Computed values

formula	space group	theory	energy relative to the composition-weighted average of MgB4 and CaB4 in their Pnma forms [meV atom⁻¹]
CaMgB8	Pmn21, orthorhombic	vdW-DF2	25.66